Computed values

- Fe6BC (space group Pmc21): DFT (r2SCAN) formation energy from the elements 0.01 eV/atom
- FePa(PO4)2 (space group #2): r2SCAN+U shifted to the HSE06 gap refractive index extrapolated to infinite wavelength 1.75, ion-clamped dielectric constant 3.07, n at 589 nm 1.77, double refraction at long wavelengths 0.047, optical anisotropy Δn (589 nm) 0.057, Abbe number 41
- Ca3Pd4Si2 (space group C2/m): DFT (r2SCAN) electric field gradient Vzz at Si 2.17 ×10²¹ V/m², η of the EFG at Si 0.36
- C26H32N2O13 (space group C2): r2SCAN+rVV10 dNN(H–O) 0.98 Å, dNN(H–N) 1.02 Å, dNN(C–H) 1.08 Å, dNN(C–O) 1.21 Å, C–C nearest-neighbor distance 1.38 Å
- KCu2InCl6 (space group #148): r2SCAN+rVV10 formation energy from the elements -1.27 eV/atom
- BaMgAsH (space group #156): hybrid DFT (HSE06) calculated electronic band gap 2.46 eV
- Sr2MgPd3Zn4 (space group #115): DFT (r2SCAN) 4d-projected electron count per Pd site in the occupied bands 9.7, normalized first moment of the occupied Pd 4d projected density of states about EF -3.03 eV, 3d-projected electron count per Zn site in the occupied bands 10, normalized first moment of the occupied Zn 3d projected density of states about EF -7.38 eV
- BaCuAl2 (space group #63): DFT (r2SCAN) unscreened plasma energy of the conduction electrons 4.13 eV, lowest principal unscreened plasma frequency 3.29 eV, lowest plasmon energy ħω_pl 10.68 eV, solar absorptance of an opaque sample 46 %, T_vis of a 10 nm film 30 %, spectral width of the hyperbolic regime 0.00 eV
- RhNb4S8 (space group #194): DFT (r2SCAN) average interband ε₂ between 800 and 2500 nm 16
- UPd2Si2 (space group #139): DFT (r2SCAN) interband part of Im ε(ω) at a photon energy of 0.5 eV 77, interband part of Im ε(ω) at a photon energy of 0.75 eV 46, interband part of Im ε(ω) at a photon energy of 1 eV 32, interband part of Im ε(ω) at a photon energy of 1.25 eV 24, interband part of Im ε(ω) at a photon energy of 1.5 eV 21, interband part of Im ε(ω) at a photon energy of 2 eV 16
- Li5OsO6 (space group #12): DFT (r2SCAN) formation energy relative to the convex hull 0.0 meV atom⁻¹, crystal binding energy relative to isolated atoms 4.61 eV/atom, density 5.21 g/cm³, formation enthalpy with spin-orbit coupling -1.858 eV/atom
- KCr2F12 (space group #2): r2SCAN+U+rVV10 resistivity–mean free path product along the worst axis 738 ×10⁻¹⁶ Ω m², current spin polarization 100 %
- MgZr2In (space group #139): DFT (r2SCAN) dNN(Mg–In) 3.13 Å, Zr–Zr nearest-neighbor distance 3.13 Å
- sodium tetrafluorobromate (space group #140): DFT (r2SCAN) modulus of elasticity in shear 17.0 GPa, modulus of elasticity in tension 43.7 GPa, Poisson ratio 0.29, density 3.50 g/cm³, incompressibility K 33.7 GPa, universal anisotropy index A^U 1.3
- Sc6Ir2Ga (space group Immm): DFT (r2SCAN) Fermi-level DOS projected onto Sc 3d orbitals (per eV per Sc atom) 1.02, Fermi-level DOS projected onto Ir 5d orbitals (per eV per Ir atom) 0.20, Fermi-level DOS projected onto Ga 4s orbitals (per eV per Ga atom) 0.021, Fermi-level DOS projected onto Ga 4p orbitals (per eV per Ga atom) 0.30
- Fr2TlScF6 (space group #225): r2SCAN shifted to the HSE06 gap + spin-orbit coupling refractive index extrapolated to infinite wavelength 1.66, ion-clamped dielectric constant 2.75, n at 589 nm 1.68, Abbe number 43, lowest photon energy with direct absorption coefficient α_dir ≥ 1 μm⁻¹ 6.00 eV, calculated absorption onset energy minus bandgap 0.08 eV